Simulation summary

| Crystal | System | Theory | Remark | Result |
|---|---|---|---|---|
| one adsorbed Ge atom on an Cu(111) substrate | - | r2SCAN+rVV10 | this method missed its lab check on barriers | hopping diffusion barrier in the easiest direction 0.067 eV |
| reaction AlH(CH₃)₂* → AlH(CH₃)* + CH₃* on Al/Rh-terminated RhAl(110) precovered with 11.9 F per nm² | slab cell with a surface area of 1.01 nm² | r2SCAN+rVV10//rev-vdW-DF2 | the same calculation in rev-vdW-DF2 missed its lab check on clean surfaces' barriers; the layer has a lower arrangement that the search missed; the surface itself rearranges; may include a further rebuilding of the surface; it binds differently on the clean surface; the clean surface's value is doubtful | energy of the transition state less that on the clean surface, both relative to the gas -0.80 eV |
| Cl loss from Si2Cl6* to give SiCl2SiCl3* and Cl* on the Si-terminated (112) facet of tetragonal-phase MoSi2 already carrying 4.8 I adatoms per nm² | lateral cell area: 1.24 nm² | rev-vdW-DF2 | the barrier may be too high, as the path starts above the reactants' lowest state; the surface itself rearranges; the layer rearranges into a higher form than its reference, and a lower one may exist | Si-Cl distance in the transition state (breaking bond) 2.14 Å; magnitude of the transition state's imaginary frequency (rigid slab) 88 cm-1; net Bader charge on the adsorbate in the transition state -0.36 e; zero-point correction to the forward barrier -0.02 eV |
| gas-phase reaction [IrCl(cod)]2 → 2 IrCl(cod) | cod: 1,5-cyclooctadiene | PBE0-D3(BJ) | not checked against measurements | dissociation enthalpy at 298 K 255.4 kJ/mol |
| cubic SrTiO₃ (Pm-3m) doped with Si on 12.5% of the Ti sites (2.1×10²¹ cm⁻³) | neutral dopants arranged periodically, fixed undoped r2SCAN cell, without spin-orbit interaction | HSE06 on r2SCAN geometries | not checked against measurements | dopant scattering potential for electrons (rms matrix element times cell volume, between states 0.80 Å⁻¹ apart and 0.09 eV from the band edge) 58 eV Å³ |
| added Si atom in a-ZrB₂ | initially placed in the largest voids and relaxed, averaged over sites | DFT-r2SCAN | this method missed its lab check; a learned potential made the glass; other atoms move most in some hops; single hops understate the barrier to diffusion | barrier of the easiest single hop 1.61 eV; solution energy at the easiest hop's saddle (against bulk Si) 1.98 eV |
| iridium thermal ALD on the Ir(100) surface by alternating Ir(CH₂CHCH₂)(CO)₃ and NH₃ pulses | doses: 10 Pa for 2 s then 100 Pa for 10 s, with 5 s purges | a mean-field microkinetic model on rev-vdW-DF2 (worse than guessing on published processes) | this model missed its lab check; the precursor already loosens a ligand as it lands; the model has no sink for the precursor's carbon, so any that stays limits growth; by-products leave only because the model's crowding weakens their binding; unlimited, CVD-like growth from an endless supply of gas, with solid C favoured | net Ir growth per cycle (300 °C) 3.1 atoms/nm²; net Ir growth per cycle (400 °C) 74 atoms/nm² |
| the gas-phase abstraction Rh(EtCp)(CO)2 + Br → Rh(cyclo[C(CHCH3)CHCHCHCH])(CO)2 + HBr | - | ωB97M-V//ωB97X-D3(BJ) | this method missed its lab check on transition metals' reaction enthalpies | reaction enthalpy at 298 K 11.3 kJ/mol; Gibbs energy of reaction at 100 °C and 1 bar -1.2 kJ/mol; Gibbs energy of reaction at 200 °C and 1 bar -4.6 kJ/mol; Gibbs energy of reaction at 300 °C and 1 bar -8.1 kJ/mol; Gibbs energy of reaction at 400 °C and 1 bar -11.6 kJ/mol |